First-principles data

| Compound | Case | Functional | Remark | Shortest Si–N bond [Å] | Maximum bond distance r_max(Si–N) [Å] | Si–N bond length to the adsorbate [Å] |
|---|---|---|---|---|---|---|
| pristine β-Si₃N₄(0001) | surface Si atom (bonded to 3 N, and to N of the adsorbate; 0.2 Å below the adsorbate-free surface's top heavy atom) beside intact adsorbed SiMe3(NMe2), coverage 0.67 × 10¹⁴ cm⁻² | r2SCAN+rVV10 | the surface is metastable, as it has a lower form; at best metastable, as a reacted form is lower | 1.62 | 1.81 | 1.91 |